DFT results

CMoW in I$\bar{4}$m2 by PET-OMAD-S (machine-learned potential) -> ΔE$_f$ -0.05 eV per atom
AlB2-type ZrB2 in P6/mmm by SCAN -> ΔE$_f$ -1.05 eV per atom; vs measured: formation enthalpy = -308.78 kJ/mol, or -1.0668 eV/atom
Ti3NbC4 in Pm-3m by PET-OMAD-S (machine-learned potential) -> ΔE$_f$ -0.89 eV per atom
Mg$_3$S$_2$Sn$_2$ in R$\bar{3}$m by DFT (r2SCAN) -> ΔE$_f$ -0.41 eV per atom
MgPb$_2$S$_2$Se in I4/mmm by PET-OMAD-S (machine-learned potential) -> ΔE$_f$ -0.77 eV per atom
TiAl3-type Ga$_3$Nb by PBE+rVV10L -> ΔE$_f$ -0.34 eV per atom
N$_3$Sc$_4$Se in Pm$\bar{3}$m by DFT (LDA) (remark: doubtful: it includes the strain energy of another functional's geometry) -> ΔE$_f$ -1.82 eV per atom
δ-HfN by DFT-PBEsol -> ΔE$_f$ -1.95 eV per atom; vs measured: formation enthalpy = -88.2 kcal/mol (B1, 298 K)
ordered Sc$_{0.5}$In$_{0.5}$N in R$\bar{3}$m by PBEsol+SOC (remark: doubtful: it includes the strain energy of another functional's geometry) -> ΔE$_f$ -0.94 eV per atom
Nb$_2$Ta in Fd$\bar{3}$m by DFT (r2SCAN) -> ΔE$_f$ 0.11 eV per atom
MgS$_2$SeZn$_2$ in I$\bar{4}$m2 by PET-OMat-S (machine-learned potential) -> ΔE$_f$ -0.97 eV per atom
AsAuGaP in P3m1 by SevenNet-0 (machine-learned potential) (remark: doubtful: it relaxed to a cell whose proportions differ from the given one's by over 8%) -> ΔE$_f$ -0.15 eV per atom